When Mg2 Zn1 Zr2 (space group I4/mmm) is calculated with DFT-HSE06, the density of electronic states g(E) within roughly 0.4 eV on either side of the Fermi level is 0.568 states/eV per atom, the VRH shear modulus G is 27.70 GPa, the E_VRH is 73.34 GPa, the C11 is 92.37 GPa, the C12 is 72.45 GPa and the C13 is 52.73 GPa.

When a neutral N interstitial in CaLaN4 (space group C2) (24-atom cell) is calculated with DFT-r2SCAN, the density of electronic states g(E) within roughly 0.4 eV on either side of the Fermi level is 0.435 states/eV per atom.

When Ag6 Sr1 Zn6 (space group C2/m) is calculated with HISS, the density of electronic states g(E) within roughly 0.4 eV on either side of the Fermi level is 0.267 states/eV per atom.

We ran optB88-vdW on an iridium-for-niobium substitution in Nb3 S4 (space group P63/m) (1 in 12) and found that its density of electronic states g(E) within roughly 0.4 eV on either side of the Fermi level is 0.423 states/eV per atom.

We ran rVV10 on a neutral Se vacancy (site 3 of 4) in HfPt2S2Se4 (space group P3m1) (36-atom cell) and found that its density of electronic states g(E) within roughly 0.4 eV on either side of the Fermi level is 0.238 states/eV per atom.

When Hf1 N4 Nb1 Zr2 (space group R-3m) is calculated with rVV10, the density of electronic states g(E) within roughly 0.4 eV on either side of the Fermi level is 0.371 states/eV per atom.

We ran mBEEF on a neutral O vacancy (site 2 of 4) in Sr3NbTi2O9 (space group Cmmm) (30-atom cell) and found that its density of electronic states g(E) within roughly 0.4 eV on either side of the Fermi level is 0.278 states/eV per atom.

When ordered Sn0.2Ge0.8 (space group C2/m) is calculated with DFT-PBEsol (remark: doubtful), the density of electronic states g(E) within roughly 0.4 eV on either side of the Fermi level is 0.160 states/eV per atom.

We ran DFT-HSE06 on Re1 S4 Zr1 (space group C2/m) and found that its density of electronic states g(E) within roughly 0.4 eV on either side of the Fermi level is 0.257 states/eV per atom.

We ran DFT-PBEsol on a sodium-for-zirconium substitution in Nb4 Ta3 Zr1 (space group P4/mmm) (1 in 4) and found that its density of electronic states g(E) within roughly 0.4 eV on either side of the Fermi level is 1.363 states/eV per atom.

When a silicon-for-arsenic substitution (site 1 of 2) in As5 Ca8 Se1 (space group I-4) (1 in 10) is calculated with DFT (LDA), the density of electronic states g(E) within roughly 0.4 eV on either side of the Fermi level is 0.384 states/eV per atom.

We ran r2SCAN+SOC on a palladium-for-iridium substitution in Ga1 Ir1 Rh1 Zn1 (space group F-43m) (25% Pd) and found that its density of electronic states g(E) within roughly 0.4 eV on either side of the Fermi level is 0.221 states/eV per atom.

We ran HSE06+D3(BJ) on an iodine-for-sulfur substitution (next to 1 Mo and 2 W) in Mo1 S8 Sn1 W2 (space group Pmm2) (1 in 16) and found that its density of electronic states g(E) within roughly 0.4 eV on either side of the Fermi level is 0.146 states/eV per atom.

We ran LAK on A15 Nb3Rh and found that its density of electronic states g(E) within roughly 0.4 eV on either side of the Fermi level is 0.779 states/eV per atom.

We ran WC on ordered TaSi0.5Ge0.5 (space group Pmm2) and found that its density of electronic states g(E) within roughly 0.4 eV on either side of the Fermi level is 0.401 states/eV per atom.

When a neutral nickel-on-copper antisite defect in Al3 Cu1 Ni4 (space group P4/mmm) (32-atom cell) is calculated with MS0, the density of electronic states g(E) within roughly 0.4 eV on either side of the Fermi level is 0.547 states/eV per atom.